DFT results

ThFeNi4 in Cmmm by DFT-r2SCAN => formation energy from the elements -0.32 eV per atom
trigonal Ba1 Mo1 O6 Se1 in P3m1, trigonal by r2SCAN+U => formation energy from the elements -2.03 eV per atom